First-principles data

Crystal	Symmetry	Case	Theory	Configurational energy relative to the ordered Cm structure containing 56% unlike pairs [meV per atom]
MgZnO2	Cm	Cm order with 50% unlike pairs	rigid-ion Morse (force field)	0.302